{"formula": "Si at the Cu(111)/Ta-terminated rock-salt TaN(111) coincidence interface", "case": "one solute atom per 0.72 nm², with TaN strained -2.3% and -2.3% to fit a 13:9 surface-cell match at 13.9° rotation", "xc": "PBEsol", "remark": "the same calculation in r2SCAN missed its lab check; an idealized interface, with no sites tried inside the TaN; the partner has distorted; the conductor would break within itself first", "ΔW_sep per solute atom (Rice-Wang), solute on the Cu fracture surface, negative for embrittlement [eV]": 0.16}
{"formula": "B interstitial located at the Sigma 9 (221)[1-10] symmetric tilt boundary in RuAl of CsCl type", "case": "one solute per 0.80 nm² of boundary area", "xc": "RPBE", "remark": "not checked against measurements; the fracture surfaces are metastable", "Rice-Wang change in cleavage work per impurity atom (negative when embrittling), impurity at its minimum-energy site on either cleaved surface [eV]": -0.29}
{"formula": "ruthenium at the coincidence-lattice interface between Mo(110) and bcc Ta(110)", "case": "one impurity atom per 0.63 nm², near-coincidence match of 9:8 surface cells, in-plane rotation 19.5°, misfit accommodated by straining the tantalum 1.1% and 1.1%", "xc": "RPBE", "remark": "the same calculation in r2SCAN missed its lab check; an idealized interface, with no sites tried inside the Ta; an atom of the conductor has entered the other material", "ΔW_sep per solute atom (Rice-Wang), solute on the Ta fracture surface, negative for embrittlement [eV]": -0.69}
{"formula": "Ru substituting for Al at the coincidence interface of Al-terminated θ-CuAl2(001) with two sheets of graphene", "case": "solute coverage of one atom per 1.08 nm², surface unit cells matched 3:20, relative rotation 15°, 3.5% and -0.4% strain on graphene", "xc": "rev-vdW-DF2", "remark": "the same calculation in r2SCAN missed its lab check; an idealized interface, with no sites tried inside the graphene", "Rice-Wang embrittlement energy per solute atom, signed negative for embrittlers and positive for cohesion enhancers, solute ending up on the CuAl2 fracture surface [eV]": -0.08}
{"formula": "As at the Mo Σ3 (111) symmetric tilt GB with [1-10] tilt axis (bcc)", "case": "one solute per 0.69 nm² of boundary area", "xc": "RPBE", "remark": "only its sign in r2SCAN was checked against measurements", "Rice-Wang change in cleavage work per impurity atom (negative when embrittling), impurity at its minimum-energy site on either cleaved surface [eV]": -1.55}
{"formula": "Ag segregant at the coincidence interface between Rh(111) and β-Si3N4(0001)", "case": "one solute atom per 1.56 nm², with Si3N4 strained 2% and 2% to fit a 25:3 surface-cell match at 30° rotation", "xc": "r2SCAN", "remark": "this method missed its lab check; an idealized interface, with no sites tried inside the Si3N4; the host has moments that may be an artifact; the fracture surfaces are metastable; includes a transfer of charge that parted faces wouldn't have", "Rice-Wang embrittlement energy per solute atom, signed negative for embrittlers and positive for cohesion enhancers, solute ending up on the Si3N4 fracture surface [eV]": 0.50, "ΔW_sep (solute on the Si3N4 fracture surface) [J/m^2]": 0.05}
{"formula": "antimony on Si sites in the tetragonal MoSi2(110) / N-terminated WC-type TaN(0001) coincidence interface", "case": "one solute atom per 0.71 nm², with TaN strained 2.8% and 2.5% to fit a 4:9 surface-cell match at 0.1° rotation", "xc": "RPBE", "remark": "the same calculation in r2SCAN missed its lab check; an idealized interface, with no sites tried inside the TaN; the fracture surfaces are metastable", "Rice-Wang embrittlement energy per solute atom, signed negative for embrittlers and positive for cohesion enhancers, solute ending up on the TaN fracture surface [eV]": -1.05}
{"formula": "Co on the Mo site at the (114)[1-10] symmetric tilt grain boundary in C11b MoSi2", "case": "one solute per 0.81 nm² of boundary area", "xc": "PBEsol", "remark": "not checked against measurements; the fracture surfaces are metastable", "Rice-Wang change in cleavage work per impurity atom (negative when embrittling), impurity at its minimum-energy site on either cleaved surface [eV]": -1.19}
{"formula": "Cl substituting for Co at the coincidence interface of B20 CoSi(001) with TiN(001)", "case": "one solute atom per 0.77 nm², matched at 4:9 surface cells, rotated by 0°, TiN strained by -2.4% and -2.4%", "xc": "r2SCAN", "remark": "this method missed its lab check; an idealized interface, with no sites tried inside the TiN; r2SCAN probably overstates its magnetism; the host has moments that may be an artifact; the interface was relaxed in a higher electronic state", "Rice-Wang embrittlement energy per solute atom, signed negative for embrittlers and positive for cohesion enhancers, solute ending up on the TiN fracture surface [eV]": -4.06, "ΔW_sep (solute on the TiN fracture surface) [J/m^2]": -0.85}
{"formula": "Sn on the W site at the (114)[1-10] symmetric tilt grain boundary in C11b WSi2", "case": "one solute per 0.82 nm² of boundary area", "xc": "RPBE", "remark": "not checked against measurements", "Rice-Wang change in cleavage work per impurity atom (negative when embrittling), impurity at its minimum-energy site on either cleaved surface [eV]": -3.46}
{"formula": "Ag at the Σ5 (001) twist grain boundary in fcc Ir", "case": "one solute atom per 0.74 nm²", "xc": "PBEsol", "remark": "only its sign in r2SCAN was checked against measurements", "Rice-Wang change in cleavage work per impurity atom (negative when embrittling), impurity at its minimum-energy site on either cleaved surface [eV]": -1.01}
{"formula": "Al substituting for Mo at the coincidence interface of tetragonal MoSi2(110) with TiN(001)", "case": "one solute atom per 1.06 nm², matched at 6:12 surface cells, rotated by 1.7°, TiN strained by 2.7% and -3.8%", "xc": "PBEsol", "remark": "the same calculation in r2SCAN missed its lab check; an idealized interface, with no sites tried inside the TiN; a lower, rearranged form isn't counted", "Rice-Wang embrittlement energy per solute atom, signed negative for embrittlers and positive for cohesion enhancers, solute ending up on the TiN fracture surface [eV]": 1.25}